Calculated properties

Calculations on MgGeAs2 [I-42d] with DD-PBE0 yield a calculated E_gap of 1.18 eV.
Experimentally, SnNb2O6 (C2/c) has an optical gap of 2.3 eV (powder, diffuse reflectance). Calculations on SnNb2O6 [C2/c] with HSE06 yield a calculated E_gap of 2.50 eV.
Calculations on AlBiO3 [#12] ((001) in-plane biaxial strain of +2%) with HSE06 yield a calculated E_gap of 3.58 eV.
Calculations on Ta2MoWSi2C6 [#8] with HISS yield a calculated E_gap of 0.00 eV.
Calculations on CsCN [#59] with HSE06 yield a calculated E_gap of 6.48 eV.
With r2SCAN, we obtain for WSTe [#10] (using the TiSTe cell parameters) a calculated E_gap of 0.00 eV.
With HSE12s, we obtain for LaHfBiO6 [#149] a calculated E_gap of 3.61 eV.
With r2SCAN, we obtain for InAlPSb [#115] (using the InGaPSb cell parameters) a calculated E_gap of 0.68 eV.
With GW (G0W0 from r2SCAN), we obtain for Sr2CuO2I [#166] ((0001)-plane biaxial strain: -2.4%, cell clamped out of plane) a calculated E_gap of 3.80 eV.
With HSE06, we obtain for Nb5MnPt4 [#123] (using the Nb5MnRh4 cell parameters) a calculated E_gap of 0.00 eV.
Calculations on Y3TaO7 [Cmcm] (+2.25% shear strain between [001] and [100]) with GW (G0W0 from r2SCAN) yield a calculated E_gap of 5.51 eV.
Calculations on CuHf [#221] with LDA yield a calculated E_gap of 0.00 eV.